baddeleyite-type HfO$_{2}$, N$_\text{i}$ defect, μ$_{tot}$(q = +1) = 0 μB, μ$_{tot}$(q = 0) = 1 μB, q = +1 in a metastable atomic configuration by r2SCAN meta-GGA (remark: a lower electronic state was found; one vibration describes it poorly; such values missed their lab check) → dimensionless Huang–Rhys coupling constant S for the defect relaxing in charge state +1 from its charge 0 geometry 40, effective harmonic phonon energy of the q = +1 potential energy curve in the +1/0 configuration coordinate diagram 38 meV, effective harmonic phonon energy of the q = 0 potential energy curve in the +1/0 configuration coordinate diagram 31 meV
quartz (SiO$_{2}$) (space group P3$_{2}$21, No. 154), Pt$_\text{Si}$ defect, spin magnetic moments of 2 and 1 μB in charge states 0 and -1, respectively by r2SCAN meta-GGA (remark: one vibration describes it poorly; such values missed their lab check) → dimensionless Huang–Rhys coupling constant S for the defect relaxing in charge state 0 from its charge -1 geometry 39, effective harmonic phonon energy of the q = 0 potential energy curve in the 0/-1 configuration coordinate diagram 17 meV, dimensionless Huang–Rhys coupling constant S for the defect relaxing in charge state -1 from its charge 0 geometry 34, effective harmonic phonon energy of the q = -1 potential energy curve in the 0/-1 configuration coordinate diagram 21 meV, PL band width W(0 K) for electron capture by the 0 state 0.50 eV, luminescence band width at 0 K for capture of a hole by the defect with charge -1 0.51 eV